According to r2SCAN meta-GGA, Ru_W substitutional defect at the coincidence-site interface of tetragonal-phase WSi$_{2}$(110) and Ti-terminated TiN(111) (0.71 nm² of interface per solute atom, surface cell ratio 4:9, relative rotation 0.2°, residual TiN strain 1.2% / 0.4%) (remark: not checked against measurements; an idealized interface, with no sites tried inside the TiN) has an energy of the solute at its most stable segregation site minus that on a substitutional site in bulk WSi$_{2}$ of -1.24 eV.